Calculated properties

With r2SCAN+rVV10, we obtain for orthorhombic AuLaBaTe2Se (space group Cmcm) a ⟨q_Bader⟩(Ba) of 1.43 e, a ⟨q_Bader⟩(La) of 1.76 e, a ⟨q_Bader⟩(Au) of -0.33 e, a ⟨q_Bader⟩(Te) of -0.94 e and a ⟨q_Bader⟩(Se) of -0.97 e. With r²SCAN, we obtain for rhombohedral LaPb2SbO6 (space group R-3) a ⟨q_Bader⟩(Pb) of 1.35 e, a ⟨q_Bader⟩(La) of 2.17 e, a ⟨q_Bader⟩(Sb) of 3.03 e and a ⟨q_Bader⟩(O) of -1.32 e. With r2SCAN+rVV10, we obtain for K2PaUSe4 (space group P2/m) a ⟨q_Bader⟩(K) of 0.79 e, a ⟨q_Bader⟩(Pa) of 1.91 e, a ⟨q_Bader⟩(U) of 1.76 e and a ⟨q_Bader⟩(Se) of -1.31 e. With r²SCAN, we obtain for monoclinic RhLiKF5 (space group C2/c) a ⟨q_Bader⟩(K) of 0.91 e, a ⟨q_Bader⟩(Li) of 0.92 e, a ⟨q_Bader⟩(Rh) of 1.69 e and a ⟨q_Bader⟩(F) of -0.70 e. With r²SCAN, we obtain for Y8Si3PS4 (space group R-3m) a ⟨q_Bader⟩(Y) of 1.78 e, a ⟨q_Bader⟩(Si) of -2.05 e, a ⟨q_Bader⟩(P) of -1.94 e and a ⟨q_Bader⟩(S) of -1.54 e. With r²SCAN, we obtain for rhombohedral RhCaBa3O6 (space group R-3c) a ⟨q_Bader⟩(Ba) of 1.53 e, a ⟨q_Bader⟩(Ca) of 1.52 e, a ⟨q_Bader⟩(Rh) of 1.48 e and a ⟨q_Bader⟩(O) of -1.27 e. With r2SCAN+rVV10, we obtain for orthorhombic TiNiTe2 (space group Cmce) a ⟨q_Bader⟩(Ni) of -0.32 e, a ⟨q_Bader⟩(Ti) of 1.42 e and a ⟨q_Bader⟩(Te) of -0.55 e. With r²SCAN, we obtain for monoclinic Au3Rh2La2 (space group C2/m) a ⟨q_Bader⟩(La) of 1.49 e, a ⟨q_Bader⟩(Rh) of -0.79 e and a ⟨q_Bader⟩(Au) of -0.47 e. With r²SCAN, we obtain for triclinic Nb5O9 (space group P-1) a ⟨q_Bader⟩(Nb) of 2.26 e and a ⟨q_Bader⟩(O) of -1.25 e. Calculations on monoclinic Cu3Pd2Sc4 (space group C2/m) with r²SCAN yield a ⟨q_Bader⟩(Sc) of 1.52 e, a ⟨q_Bader⟩(Pd) of -1.62 e and a ⟨q_Bader⟩(Cu) of -0.95 e. With r²SCAN, we obtain for monoclinic Ti2PbO6 (space group C2/m) a ⟨q_Bader⟩(Pb) of 2.20 e, a ⟨q_Bader⟩(Ti) of 2.36 e and a ⟨q_Bader⟩(O) of -1.15 e. Calculations on monoclinic Bi3AlK6 (space group P21/m) with r2SCAN+rVV10 yield a ⟨q_Bader⟩(K) of 0.73 e, a ⟨q_Bader⟩(Al) of 1.21 e and a ⟨q_Bader⟩(Bi) of -1.86 e. With r²SCAN, we obtain for hexagonal Fe5Zr (space group P6/mmm) a ⟨q_Bader⟩(Zr) of 1.61 e and a ⟨q_Bader⟩(Fe) of -0.32 e. Calculations on hexagonal InCa3N3 (space group P63/m) with r²SCAN yield a ⟨q_Bader⟩(Ca) of 1.45 e, a ⟨q_Bader⟩(In) of 0.98 e and a ⟨q_Bader⟩(N) of -1.78 e. With r²SCAN, we obtain for hexagonal CuSe a ⟨q_Bader⟩(Cu) of 0.44 e and a ⟨q_Bader⟩(Se) of -0.44 e. Calculations on Sc6Pd5Ge (space group P2/m) with r²SCAN yield a ⟨q_Bader⟩(Sc) of 1.59 e, a ⟨q_Bader⟩(Pd) of -1.59 e and a ⟨q_Bader⟩(Ge) of -1.59 e.